Computed values

- CuHfZn in Immm, no. 71: r²SCAN Hf 5d contribution to N(EF) in states per eV per Hf atom 1.24, Cu 3d contribution to N(EF) in states per eV per Cu atom 0.15, Zn 3d contribution to N(EF) in states per eV per Zn atom 0.020
- AuPdZn2 in Pmma, no. 51: r²SCAN Pd 4d contribution to N(EF) in states per eV per Pd atom 0.17, Au 5d contribution to N(EF) in states per eV per Au atom 0.058, Zn 3d contribution to N(EF) in states per eV per Zn atom 0.006
- Tb2Tl in Pmmn, no. 59: r²SCAN Tb 5d contribution to N(EF) in states per eV per Tb atom 0.55, Tl 6s contribution to N(EF) in states per eV per Tl atom 0.007, Tl 6p contribution to N(EF) in states per eV per Tl atom 0.18
- Al2PdSc in Cmcm, no. 63: r²SCAN Sc 3d contribution to N(EF) in states per eV per Sc atom 0.81, Pd 4d contribution to N(EF) in states per eV per Pd atom 0.12, Al 3p contribution to N(EF) in states per eV per Al atom 0.28
- GaHfPt2 in Fm-3m, no. 225: r²SCAN Pt 5d contribution to N(EF) in states per eV per Pt atom 0.33, Hf 5d contribution to N(EF) in states per eV per Hf atom 0.59, Ga 4s contribution to N(EF) in states per eV per Ga atom 0.062, Ga 4p contribution to N(EF) in states per eV per Ga atom 0.34
- GaHfPtRh in I-4m2, no. 119: r²SCAN Hf 5d contribution to N(EF) in states per eV per Hf atom 0.13, Rh 4d contribution to N(EF) in states per eV per Rh atom 0.13, Pt 5d contribution to N(EF) in states per eV per Pt atom 0.076, Ga 4s contribution to N(EF) in states per eV per Ga atom 0.002, Ga 4p contribution to N(EF) in states per eV per Ga atom 0.10
- Y3PdAl3 in C2/m: r²SCAN Y 4d contribution to N(EF) in states per eV per Y atom 0.90, Pd 4d contribution to N(EF) in states per eV per Pd atom 0.23, Al 3p contribution to N(EF) in states per eV per Al atom 0.46
- CaIn2Ge2 in P-3m1: r²SCAN Ca 3d contribution to N(EF) in states per eV per Ca atom 0.042, In 5s contribution to N(EF) in states per eV per In atom 0.042, In 5p contribution to N(EF) in states per eV per In atom 0.032, Ge 4s contribution to N(EF) in states per eV per Ge atom 0.013, Ge 4p contribution to N(EF) in states per eV per Ge atom 0.10